First-principles data

compound	case	method	remark	log10 of the uptake rate on TaN(100) over that on HfO2 (250 °C)	log10 of the uptake rate on TaN(100) over that on HfO2 (400 °C)	log10 of the uptake rate on TaN(100) over that on HfO2 (550 °C)
bare cubic TaN(100), distorted versus amorphous HfO2 with 6.7 OH per nm²	initial uptake of MoO2Cl2 with no inhibitor, precursor pressure of 10 Pa	transition-state theory on rev-vdW-DF2//r2SCAN+rVV10 (no better than guessing on published processes)	this method missed its lab check on sticking probabilities; first steps on ideal surfaces, not a film's selectivity; one patch of a glass that a learned potential made; this approach missed its lab check on selectivity; uptake on TaN(100) may be too high	0.0	0.1	0.4